Co diffusion along the Σ7 (0001) twist grain boundary in hcp Ru
functional: RPBE
remark: the same calculation in r2SCAN missed its lab check
segregation energy, E_seg, with respect to the most stable bulk site in Ru (negative for attraction): -0.21 eV